Simulation summary

| Compound | Symmetry | Functional | Result |
|---|---|---|---|
| Sc2Zr3Ru2 | C2/m, no. 12 | DFT (r2SCAN) | magnitude of e²qQ/h at the Ru site 46.9 MHz; highest Ru NQR frequency 13.1 MHz |
| Mg3RuPd2Ga3 | P-62m, no. 189 | DFT (r2SCAN) | magnitude of e²qQ/h at the Ru site 5.62 MHz; highest Ru NQR frequency 1.69 MHz; Pd-site V_zz 0.32 ×10²¹ V/m²; η_Q(Pd) 0.00; magnitude of e²qQ/h at the Pd site 5.04 MHz; highest Pd NQR frequency 1.51 MHz |
| NaEuPd2Sn4 | Amm2, no. 38 | DFT (r2SCAN) | magnitude of e²qQ/h at the Eu site 169 MHz; highest Eu NQR frequency 44.9 MHz |
| SrSbS3 | C2/m | r2SCAN+rVV10 | magnitude of e²qQ/h at the Sb site 250 MHz; highest Sb NQR frequency 72.6 MHz |
| TaAl4 | I4/m, no. 87 | DFT (r2SCAN) | magnitude of e²qQ/h at the Al site 8.98 MHz; highest Al NQR frequency 2.47 MHz |
| Sc2NiCu | P4/mmm, no. 123 | DFT (r2SCAN) | magnitude of e²qQ/h at the Ni site 0.746 MHz; highest Ni NQR frequency 0.373 MHz; Cu-site V_zz -0.24 ×10²¹ V/m²; η_Q(Cu) 0.00; magnitude of e²qQ/h at the Cu site 1.27 MHz; highest Cu NQR frequency 0.636 MHz |
| Na4LiCoF8 | Cmmm | r2SCAN+U | magnitude of e²qQ/h at the Li site 0.234 MHz; highest Li NQR frequency 0.121 MHz; Co-site V_zz 21.4 ×10²¹ V/m²; η_Q(Co) 0.18; magnitude of e²qQ/h at the Co site 217 MHz; highest Co NQR frequency 46.4 MHz |
| RbNaTaBr6 | P-31c, no. 163 | r2SCAN+rVV10 | magnitude of e²qQ/h at the Na site 0.604 MHz; highest Na NQR frequency 0.305 MHz; Ta-site V_zz 26.2 ×10²¹ V/m²; η_Q(Ta) 0.03; magnitude of e²qQ/h at the Ta site 2012 MHz; highest Ta NQR frequency 431 MHz |
| KGdBeSe3 | Cmcm, no. 63 | r2SCAN+rVV10 | magnitude of e²qQ/h at the Gd site 257 MHz; highest Gd NQR frequency 130 MHz; Be-site V_zz -0.39 ×10²¹ V/m²; η_Q(Be) 0.48; magnitude of e²qQ/h at the Be site 0.494 MHz; highest Be NQR frequency 0.256 MHz |
| SrMg2AuGa | I4mm, no. 107 | DFT (r2SCAN) | magnitude of e²qQ/h at the Mg site 1.15 MHz; highest Mg NQR frequency 0.346 MHz; Ga-site V_zz -1.41 ×10²¹ V/m²; η_Q(Ga) 0.00; magnitude of e²qQ/h at the Ga site 5.82 MHz; highest Ga NQR frequency 2.91 MHz |
| CaLaMg2Co | P4/mmm, no. 123 | DFT (r2SCAN) | magnitude of e²qQ/h at the La site 42.3 MHz; highest La NQR frequency 9.06 MHz; Mg-site V_zz -2.85 ×10²¹ V/m²; η_Q(Mg) 0.21; magnitude of e²qQ/h at the Mg site 13.7 MHz; highest Mg NQR frequency 4.07 MHz |
| HoCuGe | P6_3mc, no. 186 | DFT (r2SCAN) | magnitude of e²qQ/h at the Ge site 16.9 MHz; highest Ge NQR frequency 2.82 MHz |
| CaTiN2 | Pmmn | DFT (r2SCAN) | magnitude of e²qQ/h at the Ti site 10.5 MHz; highest Ti NQR frequency 2.14 MHz |
| Y3N2S | P-3m1, no. 164 | DFT (r2SCAN) | magnitude of e²qQ/h at the S site 3.75 MHz; highest S NQR frequency 1.88 MHz |
| Ca2NiRhN2 | Pmmm | DFT (r2SCAN) | magnitude of e²qQ/h at the Ni site 9.27 MHz; highest Ni NQR frequency 4.70 MHz; Rh-site V_zz -14.9 ×10²¹ V/m²; η_Q(Rh) 0.05 |
| Ni8Bi8SI | P4, no. 75 | DFT (r2SCAN) | magnitude of e²qQ/h at the I site 376 MHz; highest I NQR frequency 113 MHz |